Task: estimate the PBEsol ΔSCF on r2SCAN+rVV10 geometries result for an O atom (in ClH3MoO3; bonded to H and Mo; donating an H bond to O) of the adsorbed product of the step O-MoCl2(OH)2* + H2O → O-MoCl(OH)3* + HCl (earlier: MoCl5 binds at O-H and loses Cl as HCl, then H2O replaces the grafted group's Cl with OH, releasing HCl (twice)) on α-cristobalite SiO2(101) with 4.9 single silanols per nm² (coverage 0.61 per nm²) (remark: its lab check passed, but had no case like this; the product may have lower forms).
Answer: core-level O 1s binding energy (from the vacuum level of the adsorbate-free surface, calibrated to one measured line) 537.34 eV and core-level O 1s binding-energy shift (relative to the substrate's own line) -0.60 eV